Calculated properties

Task: estimate the r²SCAN+SOC result for orthorhombic Ca₄RuIrRh₂N₄ (Fmmm).
Answer: heat of formation -0.68 eV/atom

Q: What does MS2 give for tetragonal HfNbInAl (P4mm)?
A: The heat of formation is -0.26 eV/atom.